Task: estimate the r2SCAN+D3(BJ) result for a 2D slab of Ga2TeS in P63mc (4L).
Answer: cleavage energy 0.31 J/m2

Task: estimate the HSE result for the point defect As_i[0] in Y5Ni2As in Fmmm (32-site supercell, all Δμ = 0 relative to the elemental phases) (remark: doubtful: it includes the strain energy of another functional's geometry).
Answer: defect formation energy -2.12 eV